Computed values

zirconium vanadium nitride ZrVN₂ (R3̄m, No. 166), at 6 GPa | DFT-PBEsol | mean density of states in a window of roughly ±0.2 eV centred on E_F 0.469 states/eV per atom | average Fermi velocity 4.650 10⁵ m/s
CeAl4 (I4/mmm) | DFT-PBE (remark: doubtful) | mean density of states in a window of roughly ±0.2 eV centred on E_F 1.435 states/eV per atom | spin polarization around the Fermi energy 50.68 %